Calculated properties

Measurements on InP (F-43m) find an ionisation energy of 5.7 eV (sum of gap and electron affinity).
Task: estimate the GGA-PBE result for a wurtzite InP(10-10) slab (thickness t = 7.2 Å).
Answer: E_vac − E_VBM 5.35 eV

Task: estimate the GGA-PBE result for a Si2CGe(11-20) slab [P3m1, No. 156] (thickness t = 7.0 Å).
Answer: average nearest-neighbor distance 2.052 angstrom, film thickness t from the outermost nuclear positions 7.051 angstrom and smallest interatomic separation 1.779 angstrom

Q: What does GGA-PBE give for the (100) face of TiWO5 (titanium tungsten oxide) [Pmn21, No. 31] (thickness t = 5.7 Å)?
A: The specific surface energy is 0.58 J/m^2.

Task: estimate the revPBE result for ordered In0.6Ga0.4P0.6Sb0.4 [Cm, No. 8].
Answer: calculated occupied-unoccupied gap 0.118 eV

Task: estimate the PBE+D3(BJ) result for a sheet of β-GaS [P63/mmc] (1 layer).
Answer: formation energy -0.68 eV/atom

Q: What does AM05 give for the (100) face of InPb4Te5 (indium lead telluride) [I4/mmm, No. 139] (thickness t = 4.5 Å) (remark: doubtful)?
A: The density of states within about 0.2 eV of the Fermi energy is 0.130 states/eV per atom.

Q: What does PBE+D3(BJ) give for a neutral Mo interstitial in WMoS4 [P-6m2] (under -3% of biaxial strain in the (0001) plane, 24-atom cell)?
A: The calculated occupied-unoccupied gap is 0.000 eV.

Q: What does PBE+D3(BJ) give for Sb_Te (site 2 of 2) in ordered In0.25Ga0.75Te0.5S0.5 [P3m1, No. 156] (1 out of 8) (remark: doubtful: the moment doesn't fit the electron count, so bands are partly filled on this k-mesh)?
A: The total spin magnetic moment of the cell is 0.556 Bohr magnetons and the largest on-site spin moment is 0.099 Bohr magnetons.